| Compound | Case | Functional | Remark | Result |
|---|---|---|---|---|
| gas-phase reaction CF3CHO → CF2CO + HF | - | RPBE//PBE0-D3(BJ) | not checked against measurements | ΔH_rxn at 298 K 150.6 kJ/mol |
| LaScO3 crystallized in a perovskite lattice | P21/m film in (001) orientation, strained +1% along both in-plane directions | HSE06 on r2SCAN+rVV10 geometries | not checked against measurements | calculated energy gap 5.85 eV |
| amorphous Ga-Zn oxide (Ga:Zn = 1:2) | Zn atom (bonded to 4 O; 3.67 Å from the defect) at an O vacancy holding one H (charge -1; as H on metal; the missing O was bonded to 4 Zn; nearest metals Zn at 1.6 Å, Zn at 1.8 Å, Zn at 1.9 Å, Zn at 2.1 Å and Zn at 2.9 Å) | LAK on r2SCAN geometries | such values missed their lab check; a learned potential made the glass; it may ionize in a larger cell; metals trap two of the electrons, and in HSE06 such forms are almost never as stable as charge +1 | ⁶⁷Zn quadrupolar coupling constant C_Q 14.7 MHz |
| amorphous Al2O3 on amorphous InGaZn4O7 | Zn atom (bonded to 4 O at 1.90 to 2.19 Å; 3.5 Å from the defect's centre; 0.4 Å into the amorphous InGaZn4O7 from the interface) at an O vacancy with added 2 H (charge +4; 1.6 Å into the amorphous Al2O3 from the interface) in a stack | HSE06 ΔSCF | atoms' shifts narrowly missed their lab check; one small model of the interface; includes a wider rearrangement of the stack; atoms move off their sites; the passivant doesn't stay bonded at the defect | defect-induced shift in the Zn 2p binding energy of the same atom 1.84 eV |